HSE06 (partly with r2SCAN force constants) + T-matrix and Boltzmann transport run on ZnInGaO4 in R3m, As on Zn's site, ordered model, charge +1, no free-carrier scattering, averaged over directions (remark: the same calculation in r2SCAN missed its lab check on dopants that give free carriers; the defect's scattering is probably a little low; the real, disordered material conducts heat much less well) finished: defect density threshold for 50% suppression of κ_ph at T = 300 K = 3.1e+20 per cm³
PBEsol (partly with r2SCAN force constants) + T-matrix and Boltzmann transport run on cubic boron phosphide, interstitial C atom, uncharged (remark: the same calculation in r2SCAN missed its lab check; from a small supercell, whose images affect the defect strongly; the force constants are rough) finished: defect density threshold for 10% suppression of κ_ph at T = 300 K = 7.1e+17 per cm³, defect density threshold for 50% suppression of κ_ph at T = 300 K = 1.6e+19 per cm³